Relaxed structures from a DFT study of 4H-SiC (P63mc) with Mg on 2.78% of the Si sites (1.3×10²¹ cm⁻³); periodic array of neutral dopants, site beside 4 C (quasi-cubic), at the undoped r2SCAN lattice

They can include metastable forms, forms that only their symmetry keeps from distorting, and reference structures, such as a clean host or a free molecule. Many lattices were held, and may come from another functional.

A doped cell (36 C, 1 Mg and 35 Si atoms, net moment 2 μB), relaxed in r2SCAN on the undoped crystal's lattice:
72
Lattice="9.2335 0 0 -4.6167 7.9964 0 0 0 10.0772" pbc="T T T"
Si -1.539 2.665 0.002
Si -3.078 5.331 0.002
Si 0 5.331 0.002
C 0.169 0.098 1.82
C 5.987 0.098 1.82
C 3.078 5.136 1.82
C 3.078 0.002 1.885
C -1.539 2.667 1.89
C 1.541 2.664 1.885
C 4.615 2.664 1.885
C -3.076 5.33 1.89
C -0.002 5.33 1.89
Si 0.003 1.784 2.523
Si 3.078 1.777 2.519
Si 6.153 1.784 2.523
Si -1.539 4.442 2.522
Si 1.534 4.437 2.523
Si 4.622 4.437 2.523
Si -3.07 7.107 2.523
Si -0.008 7.107 2.523
Mg 3.078 7.108 2.521
C 0 1.777 4.416
C 3.078 1.777 4.412
C 6.155 1.777 4.416
C -1.539 4.442 4.416
C 1.539 4.442 4.416
C 4.617 4.442 4.416
C -3.077 7.108 4.416
C 0 7.108 4.416
C 3.078 7.108 4.619
Si 3.078 -0.001 5.034
Si -1.539 2.665 5.039
Si 1.538 2.666 5.034
Si 4.617 2.666 5.034
Si -3.078 5.331 5.039
Si 0 5.331 5.039
Si 0.007 0.004 5.055
Si 6.148 0.004 5.055
Si 3.078 5.323 5.055
C 0.011 0.006 6.949
C 6.144 0.006 6.949
C -1.539 2.666 6.927
C 1.537 2.666 6.917
C 4.618 2.666 6.917
C -3.078 5.331 6.927
C 0 5.331 6.927
C 3.078 5.318 6.949
C -1.539 7.995 6.917
Si 1.55 0.895 7.551
Si 4.606 0.895 7.551
Si 7.695 0.89 7.561
Si 3.078 3.541 7.551
Si 0.001 3.554 7.557
Si 6.155 3.554 7.557
Si -1.539 6.22 7.557
Si 1.537 6.219 7.561
Si 4.618 6.219 7.561
C 1.555 0.898 9.432
C 4.601 0.898 9.432
C 3.078 3.535 9.432
C 7.695 0.89 9.455
C 0 3.554 9.453
C 6.155 3.554 9.453
C -1.539 6.22 9.453
C 1.538 6.219 9.455
C 4.618 6.219 9.455
Si 0.014 0.008 10.06
Si 3.078 0.002 10.073
Si 6.142 0.008 10.06
Si 1.541 2.664 10.073
Si 4.615 2.664 10.073
Si 3.078 5.315 10.06

A doped cell (36 C, 1 Mg and 35 Si atoms, net moment 2 μB), relaxed in r2SCAN on the undoped crystal's lattice:
72
Lattice="9.2335 0 0 -4.6167 7.9964 0 0 0 10.0772" pbc="T T T"
Si -1.538 2.676 0.01
Si 1.539 2.675 0.01
Si 4.617 2.664 0.003
Si -3.068 5.325 0.01
Si 3.069 5.325 0.01
Si -1.529 7.99 0.01
Si 1.53 7.99 0.01
C -1.537 2.666 1.895
C 1.538 2.666 1.895
C 4.617 2.665 1.89
C -3.075 5.331 1.895
C 0 5.33 1.886
C 3.076 5.331 1.895
C -1.538 7.993 1.895
C 1.539 7.993 1.895
C 0 -0.001 2.077
Si 0 1.778 2.54
Si 3.078 1.776 2.521
Si 6.156 1.776 2.521
Si -1.537 4.443 2.521
Si 1.538 4.443 2.521
Si 4.617 4.442 2.521
Si -3.076 7.106 2.54
Si 0.001 7.105 2.521
Si 3.077 7.106 2.54
C 0.001 1.787 4.441
C 3.078 1.776 4.415
C 6.156 1.776 4.416
C -1.536 4.443 4.409
C 1.537 4.443 4.409
C 4.617 4.442 4.415
C -3.068 7.102 4.44
C 0.001 7.104 4.409
C 3.069 7.101 4.441
Si -1.54 2.672 5.037
Si 1.541 2.672 5.038
Si 4.617 2.665 5.04
Si -3.071 5.325 5.037
Si 0 5.33 5.037
Si 3.072 5.325 5.037
Si -4.616 7.995 5.044
Si -1.531 7.993 5.037
Si 1.532 7.993 5.037
C -1.539 2.675 6.916
C 1.54 2.675 6.916
C 4.617 2.665 6.931
C -3.069 5.324 6.916
C 0 5.33 6.926
C 3.07 5.324 6.916
C -1.529 7.991 6.916
C 1.53 7.991 6.916
C -4.616 7.995 6.957
Si 1.565 0.902 7.546
Si 7.669 0.902 7.545
Si 4.617 6.189 7.545
Si 4.617 0.887 7.559
Si 0.001 3.553 7.554
Si 3.078 3.554 7.56
Si 6.157 3.553 7.56
Si -1.539 6.219 7.554
Si 1.54 6.219 7.554
C 1.723 0.993 9.384
C 7.511 0.994 9.384
C 4.617 6.007 9.384
C 4.617 0.887 9.455
C 0.001 3.554 9.451
C 3.078 3.553 9.454
C 6.156 3.553 9.455
C -1.538 6.218 9.451
C 1.538 6.218 9.451
Mg -4.617 7.995 10.044
Si 0 5.33 10.076
